Calculated properties

formula & symmetry & system & experimental value & theory & calculated band gap [eV] \\
\hline
chalcostibite CuSbS$_2$ & - & - & band gap = 1.5 eV (approximate) & GW (G0W0@r2SCAN) & 1.6 \\
Cs2AgInCl6 double perovskite & Fm-3m & on the r2SCAN+rVV10 structure & - & G0W0@r2SCAN & 3.4 \\
Eu$_3$SiO$_6$ & Cmc2$_1$, #36 & - & - & HSE06 & 0.1 \\
Cs$_2$AgSbCl$_6$ double perovskite & - & - & - & revTPSS & 1.4 \\
AgCu2SbS4 & I-42m & - & - & GW (G0W0@HSE06) & 0.9 \\
Na2Mn2CrS6 & C2/m & - & - & HSE06 & 0.3 \\
Ag2In2SeS3 & C2 & - & - & GW (G0W0@r2SCAN) & 1.6 \\
Ce$_2$H$_4$Se & R$\bar{3}$m, #166 & - & - & HSE06 & 2.8 \\
Ba$_4$CaSn$_3$O$_{12}$ & Im$\bar{3}$m, #229 & - & - & HSE06 & 0.1 \\
Sr6Cu3N5 & P42mc & - & - & GW (G0W0@r2SCAN) & 1.4 \\
BiCuOSe & P4/nmm, #129 & at the r2SCAN geometry & band gap = 0.8 eV (ZrCuSiAs type) & G0W0@r2SCAN, plus r2SCAN's shift by spin-orbit coupling & 0.7 \\
Sr3PaPu2N6 & C2/m & - & - & HSE06 & 0.6 \\